DFT results

Compound	Space group	Theory	Lowest optical-branch frequency at the BZ center (negative for an imaginary mode) [1/cm]
BaCa2MgO	P4/mmm	HSE06	69.76
GaSbNAs	Pmn2_1, no. 31	HSE06	-256.5